First-principles data

Q: What does PBEsol give for the (100) surface of SrAg4Ge2 in Cmmm (8.8 Å film) (remark: doubtful)?
A: The density of states within about 0.2 eV of the Fermi level is 0.407 states/eV per atom.

Task: estimate the PBEsol+SOC result for Co2WSi2 (cobalt tungsten silicide) in I4/mmm, No. 139.
Answer: density of states within about 0.2 eV of the Fermi level 0.757 states/eV per atom

Task: estimate the HSE06 result for the (100) surface of Fe4Co3Pd in I4/mmm (9.6 Å film).
Answer: density of states within about 0.2 eV of the Fermi level 0.251 states/eV per atom, spin polarisation near the Fermi level 9.26 % and largest spin moment on one atom 3.415 μB

Task: estimate the SG4 result for intermetallic Ti2TaCu6(10-10) surface in P6/mmm, No. 191 (12.6 Å film).
Answer: density of states within about 0.2 eV of the Fermi level 0.927 states/eV per atom

Task: estimate the r2SCAN result for intermetallic Ga2Sn2Bi in I4/mmm, No. 139.
Answer: density of states within about 0.2 eV of the Fermi level 0.558 states/eV per atom

Q: What does r2SCAN give for intermetallic Sc2RuIn(1 1 0) surface in P4/mmm, No. 123 (6.9 Å film)?
A: The density of states within about 0.2 eV of the Fermi level is 0.838 states/eV per atom.

Q: What does HSE06 give for intermetallic Ca2Al3 in Fdd2, No. 43?
A: The density of states within about 0.2 eV of the Fermi level is 0.385 states/eV per atom.

Task: estimate the r2SCAN result for intermetallic TiV2Ir in F-43m, No. 216.
Answer: density of states within about 0.2 eV of the Fermi level 0.749 states/eV per atom and mean Fermi velocity 3.683 10⁵ m/s

Q: What does HSE06 give for a (110) thin film of intermetallic CoPt2Cu (about 8 Å thick, with Al for the outermost Co)?
A: The density of states within about 0.2 eV of the Fermi level is 0.265 states/eV per atom, the spin polarisation near the Fermi level is -29.29 % and the largest spin moment on one atom is 2.422 μB.

Task: estimate the HISS result for the (10-10) surface of SrIrRh2Ga4 in R-3m (6.1 Å film).
Answer: density of states within about 0.2 eV of the Fermi level 0.400 states/eV per atom

Q: What does optB88-vdW give for intermetallic TiNb2(0 0 1) surface in I4/mmm, No. 139 (9.6 Å film)?
A: The density of states within about 0.2 eV of the Fermi level is 1.102 states/eV per atom.

Task: estimate the MVS result for the (110) surface of Pd2InAl in P4/mmm (4.3 Å film) (remark: doubtful).
Answer: density of states within about 0.2 eV of the Fermi level 0.527 states/eV per atom

Q: What does PBEsol+SOC give for intermetallic Co7Pt6(10-11) surface in R-3m, No. 166 (4.0 Å film)?
A: The density of states within about 0.2 eV of the Fermi level is 1.198 states/eV per atom, the largest spin moment on one atom is 1.976 μB and the largest orbital moment on one atom, in size is 0.142 μB.

Q: What does PBEsol give for the (1 1 1) face of Ba2IrO6 (barium iridium oxide) in Fm-3m, No. 225 (14.0 Å film)?
A: The density of states within about 0.2 eV of the Fermi level is 0.630 states/eV per atom.

Q: What does HSE06 give for the (0 1 0) face of La3Pd3Ge (lanthanum palladium germanide) in Imm2, No. 44 (6.5 Å film)?
A: The density of states within about 0.2 eV of the Fermi level is 0.472 states/eV per atom.

Task: estimate the HSE06 result for intermetallic GdHg(1 1 0) surface in Pm-3m, No. 221 (7.8 Å film).
Answer: density of states within about 0.2 eV of the Fermi level 0.639 states/eV per atom, spin polarisation near the Fermi level 13.10 % and largest spin moment on one atom 7.434 μB

Task: estimate the vdW-DF2 result for a (001) film of Mg2Zr2Zn (about 10 Å thick (on the ordered crystal's own axes), with Hg for the outermost Mg).
Answer: density of states within about 0.2 eV of the Fermi level 0.924 states/eV per atom

Q: What does PBEsol give for the (110) surface of FeCo4Pt5 in Pmmm (4.3 Å film)?
A: The density of states within about 0.2 eV of the Fermi level is 1.199 states/eV per atom and the largest spin moment on one atom is 3.128 μB.

Q: What does HSE06 give for intermetallic MnGaSn in I4/mmm, No. 139?
A: The density of states within about 0.2 eV of the Fermi level is 0.351 states/eV per atom, the spin polarisation near the Fermi level is -30.25 % and the largest spin moment on one atom is 3.722 μB.

Task: estimate the PBEsol result for the (0 1 0) face of Sr2Ag2Ge (strontium silver germanide) in C2/c, No. 15 (8.9 Å film).
Answer: density of states within about 0.2 eV of the Fermi level 0.458 states/eV per atom

Q: What does HSE06 give for intermetallic Hf2NbGa(1 1 0) surface in P4/mmm, No. 123 (7.3 Å film)?
A: The density of states within about 0.2 eV of the Fermi level is 0.801 states/eV per atom.

Q: What does PBEsol give for intermetallic Ag3Cu(11-20) surface in P-6m2, No. 187 (5.6 Å film)?
A: The density of states within about 0.2 eV of the Fermi level is 0.386 states/eV per atom.

Task: estimate the HSE06 result for intermetallic Hf3Ir2CuAl3(10-10) surface in P-62m, No. 189 (18.6 Å film).
Answer: density of states within about 0.2 eV of the Fermi level 0.272 states/eV per atom

Task: estimate the r2SCAN result for the (1 1 0) face of VSnO4 (vanadium tin oxide) in I4_1md, No. 109 (6.9 Å film).
Answer: density of states within about 0.2 eV of the Fermi level 0.156 states/eV per atom, spin polarisation near the Fermi level 92.24 % and largest spin moment on one atom 1.345 μB